Formula	Space group	Functional	Remark	Formation energy [eV atom⁻¹]
hexagonal AlW<sub>6</sub>SiC<sub>4</sub>	No. 187	r²SCAN+rVV10	doubtful: it includes the strain energy of another functional's geometry	0.17